Ta(NtBu)(NEt2)3 adsorbed on fluorinated β-Ga2O3(010), with 2.9 terminal F and 8.7 bridging F per nm², undissociated, 0.49 molecules/nm²
functional: r²SCAN+rVV10
remark: the surface is metastable, as it has a lower form
min. d(Ta–F), adsorbate Ta to surface F: 2.19 Å
min. d(N–Ga), adsorbate N to surface Ga: 2.06 Å
largest Δd(Ta-N) on adsorption: 0.213 Å
largest Δd(C-N) on adsorption: 0.064 Å
largest Δd(C-H) on adsorption: -0.018 Å